DFT results

Calculations on Cs2F6Si in Fm-3m with DFT-LDA yield a heat of formation of -3.4 eV per atom. Measurements on it find a formation enthalpy of -2801 kJ/mol (298 K).